| Compound | Space group | System | Theory | Remark | Result |
|---|---|---|---|---|---|
| gas-phase ion-pair formation e⁻ + Nb(NtBu)(OH) → Nb(NtBu)⁺ + OH⁻ + e⁻ | - | - | ωB97M-V//ωB97X-D3(BJ) | not checked against measurements; a ground state's spin is unsure | thermodynamic energy threshold E_thr at 0 K 9.43 eV |
| F substituting for O in an orthorhombic Hf₀.₅Zr₀.₅O₂ stack between TiN(111) electrodes with 5.6 nm⁻² excess O | - | 2.0 angstrom from the electrode's outer atomic plane at interface no. 1, bonding partners 2 Hf and 3 Ti, 6.3×10¹³ per square centimetre | LAK | one site in one model; the defect moves or rebonds away from this site | defect-induced gain in Bader electrons of the electrode 0.38; Bader charge of the F atom -0.86 e |
| an isolated pair of neutral Kr and Pt atoms | - | lowest electronic state found, classical scattering by the repulsive part of the potential, by centre-of-mass energy | scalar-relativistic CCSD(T) | not checked against measurements | transport cross section at 100 eV 4.97 Å²; transport cross section at 300 eV 3.27 Å²; transport cross section at 1000 eV 1.88 Å²; transport cross section at 3000 eV 1.03 Å² |
| silicon (100)-(2×1) surface passivated with one NH₂ and one H per dimer, NH₂ groups in a line on one side of the dimer row | - | reaction N-H* + InMe3 → N-InMe2* + CH4 (first ligand exchange), surface supercell of 1.18 nm² | transition-state theory on r²SCAN+rVV10 | this method missed its lab check on barriers | log k (base 10, s⁻¹) referenced to the adsorbed state, T = 100 °C 1.1; log k (base 10, s⁻¹) referenced to the adsorbed state, T = 200 °C 3.6; log k (base 10, s⁻¹) referenced to the adsorbed state, T = 300 °C 5.2; log k (base 10, s⁻¹) referenced to the adsorbed state, T = 400 °C 6.3 |
| initially clean m-ZrO₂(1̄11) with an adsorbed HCl density of 3.0 × 10¹⁴ cm⁻² | - | cell area 1.33 nm² | r²SCAN+rVV10 | - | mean Bader charge per added chlorine atom bonded to 1 Zr -0.72 e; d_Cl-Zr (avg.), added Cl bound to 1 Zr 2.555 Å |
| β-Si3N4(0001) with 6.0 NH2 and 6.0 NH per nm² | - | etch step (*N)2(*NH)SiH + HF(g) + H2O(g) → (*N)2SiHF···*NH2 + H2O(g) (HF adding across the Si-N back bond (to *NH), with H2O as the proton's relay), 1.50 nm² cell | transition-state theory on rev-vdW-DF2//r²SCAN+rVV10 | r2SCAN+rVV10 missed its lab check on barriers; the products lie above the transition state | decadic logarithm of the barrier-crossing rate constant in s⁻¹ from the adsorbed state at 25 °C 1.0; decadic logarithm of the barrier-crossing rate constant in s⁻¹ from the adsorbed state at 250 °C 5.7; decadic logarithm of the barrier-crossing rate constant in s⁻¹ from the adsorbed state at 600 °C 8.2 |
| the gas-phase reaction MoOCl3 + H2 → Mo(O)HCl2 + HCl | - | - | ωB97M(2)//PBE0-D3(BJ) | not checked against measurements | one-step barrier height in enthalpy at 298 K with respect to the free reactants 100.6 kJ mol⁻¹ |
| wurtzite AlN alloyed with Sc at 25% of the cation sites | - | (0001)-oriented film at -2% epitaxial strain, biaxial, one Al₃₆Sc₁₂N₄₈ special quasirandom structure, uniform switching through the hexagonal layered (h-BN-type) phase | HSE06 on r²SCAN+rVV10 geometries | not checked against measurements | activation barrier for ferroelectric switching 434.1 meV per formula unit |
| gas-phase ion-pair formation e⁻ + GaMe(OMe) → Ga(OMe)⁺ + CH3⁻ + e⁻ | - | - | CCSD(T)//ωB97X-D3(BJ) | not checked against measurements | thermodynamic energy threshold E_thr at 0 K 9.94 eV |
| a-HfO₂ with a surface OH coverage of 6.7 per nm² | - | (cyclopentadienyl)tris(dimethylamido)hafnium adsorbed on a full inhibitor layer of iodoethane (bound by EtI → C2H5* + I*; 1.7 per nm²), 1.19 nm² surface unit cell, gas-phase pressure of 10 Pa | transition-state theory on r²SCAN+rVV10 | not checked against measurements; one patch of a glass that a learned potential made; with estimated vibrations | lg θ_eq for molecular adsorption at 250 °C, with no reactions considered -6.0 |
| TiSi2 | Fddd | H migration by the interstitial mechanism, with a the shortest axis and c the longest | PBEsol on rescaled r²SCAN geometries | not checked against measurements | migration energy E_m within the (001) plane excluding ZPE 0.44 eV; activation energy for migration in the (001) plane including r2SCAN zero-point energy 0.42 eV |
| Sb–I pair (neutral atoms, isolated) | - | lowest state identified, atoms colliding head-on, vs. initial relative kinetic energy | scalar-relativistic LDA | not checked against measurements | classical turning point at 1000 eV 0.741 Å; classical turning point at 3000 eV 0.533 Å |
| amorphous InGaZnO₄ with a low mass density of 5.24 g cm⁻³ | - | Ga atom (bonded to 4 O; 2.33 Å from the defect) at interstitial H (charge -1; as a hydroxyl; nearest metals Ga at 2.3 Å, Zn at 2.6 Å, Ga at 2.7 Å, Ga at 3.0 Å and In at 3.6 Å) | r²SCAN | such values missed their lab check; a learned potential made the glass; metals trap two of the electrons, and in HSE06 such forms are almost never as stable as charge +1 | ⁷¹Ga C_Q 15.0 MHz; η_Q 0.70 |
| bcc W(110) / 4 atomic planes of W2N (fcc metal with ordered N in half of its octahedral holes)(001) / bcc W(110) junction | - | layers named in order from the bottom, domain matching 8:3:8 in surface cells, strain within 3%, close-packed rows offset in azimuth by 8° then 8° relative to the preceding layer | r²SCAN | this method missed its lab check; an idealized interface; a layer is distorted or partly rebuilt; a lower structure may exist | interface work of adhesion, W₂N/top W 5.08 J m-2 |
| Co | P6₃/mmc, hexagonal | substitutional Mo on the Co site at a prismatic ⟨a⟩ edge dislocation, b = 1/3⟨11-20⟩, line direction [0001], slip plane (11̄00), one defect per 8.2 Å of dislocation line | RPBE | - | nearest-neighbor distance of Mo in the bulk 2.54 Å; net charge on the molybdenum atom from Löwdin population analysis, in the bulk -0.10 e; Hirshfeld moment on the Mo atom in the bulk crystal 0.69 μB |
| α-cristobalite SiO₂(101) (Si-H coverage 4.9 nm⁻²) | - | tricarbonyl(trimethylenemethane)ruthenium adsorbed, supercell area of 1.63 nm² | r²SCAN+rVV10 | not checked against measurements | molecular adsorption energy (negative if bound) -0.43 eV |
| Mo(CO)₂(N₂)(g) dissociating to Mo(CO)(N₂)(g) and CO(g) | - | - | CCSD(T)//ωB97X-D3(BJ) | not checked against measurements; some of this molecule's thresholds have a large triples correction; a ground state's spin is unsure | 0 K bond dissociation energy 2.29 eV |
| freestanding anatase-phase (I41/amd) TiO₂ nanosheet with (001) faces and 6 cation layers | - | cell: 2×2, cell area: 57 Å², H₂O uptake: 3 per face per cell | one-shot HSE06 on r²SCAN+rVV10 orbitals and geometries | not checked against measurements; sensitive to the arrangement of H; the k-mesh can miss a band edge | E_vac − E_VBM averaged over both surfaces 7.79 eV |
| a-In–Ga–Zn–O with cation ratio In:Ga:Zn = 5:1:6 | - | O atom (bonded to 1 Ga and 2 Zn; to 1 Ga and 3 Zn without the defect; 1.59 Å from the defect) at interstitial H (charge +1; as a hydroxyl; nearest metals Zn at 2.5 Å, In at 2.5 Å, Ga at 2.6 Å, Zn at 2.7 Å and Zn at 3.0 Å) | r²SCAN | not checked against measurements; a learned potential made the glass; includes a lasting rearrangement of the glass; without the cell's charged background, about 0.2 eV higher per unit of positive charge; with the core hole its sign may differ | O 1s binding energy shift in the initial-state approximation, relative to the O mean in the pristine film -0.11 eV; O 1s binding energy shift without final-state effects, relative to the same atom in the absence of the defect -0.10 eV |
| the gas-phase reaction [Hf(OH)4]2 → 2 Hf(OH)4 | - | - | r²SCAN-D4//PBE0-D3(BJ) | not checked against measurements | ΔH_diss at 298 K 143.5 kJ mol⁻¹ |
| P21/c Hf₀.₅Zr₀.₅O₂ with 3.12% of the cations replaced by Ba, charge-balanced by O vacancies at 1.56% site concentration | - | epitaxially strained to the (111) plane of the polar phase at +3% biaxial strain, in its own lowest-energy orientation, single Zr₁₆Hf₁₅BaO₆₃ SQS | LDA | not checked against measurements | mean strain-clamped static permittivity, electronic plus ionic 19.9; static permittivity normal to the film at fixed strain, with its long axis at about 55° to the film's normal, its twofold axis at about 55° to the film's normal and the normal within its obtuse angle 20.4; average high-frequency dielectric constant ε_∞ 5.26; smallest principal component of the clamped static dielectric tensor 16.5; intermediate principal static dielectric constant at constant strain 21.0; maximum principal value of the clamped static dielectric tensor (constant strain) 22.3 |
| F on O's site in amorphous In-Ga-Zn oxide (In:Ga:Zn = 1:1:2) | - | at an O site originally bonded to Zn at 1.97 Å, In at 2.12 Å, In at 2.17 Å, In at 2.30 Å | r²SCAN | a learned potential made the glass; not checked against measurements; one site in one model | O vacancy filling energy relative to ½F₂ (q = 0 empty, q = +1 filled, E_F at the CBM, negative if exothermic) -4.30 eV; O vacancy filling energy relative to ½F₂ (q = +2 empty, q = +1 filled, E_F at the CBM, negative if exothermic) -3.67 eV |
| bare (110) face of tungsten | - | reaction Hf(OtBu)4 → C16H35HfO4* + H* (by C-H scission; Hf(OtBu)4 = tetrakis(tert-butoxo)hafnium) at a full inhibitor layer of (dimethylamino)trimethylsilane (bound by SiMe3(NMe2) → SiC5H14N* + ½ H2; 2.0 per nm²), less one molecule per cell,, 1.48 nm² surface unit cell, gas-phase pressure of 10 Pa | transition-state theory on rev-vdW-DF2//r²SCAN+rVV10 | not checked against measurements; assumes that the H is carried off; with estimated vibrations | common logarithm of the net per-site reaction rate in s⁻¹ at 150 °C, competition from other reactions ignored 0.1; common logarithm of the net per-site reaction rate in s⁻¹ at 250 °C, competition from other reactions ignored -1.4; common logarithm of the net per-site reaction rate in s⁻¹ at 350 °C, competition from other reactions ignored -2.3 |
| the reaction Ti(CH3CH(CH3)O)(CH3C(CH3)O)* → Ti(CH3CH(CH3)O)* + CH3C(CH3)O* on Al-terminated γ-TiAl(110) | - | - | RPBE//rev-vdW-DF2 | may include the slab's own magnetism | barrier height from the adsorbed reactant to the transition state 1.78 eV |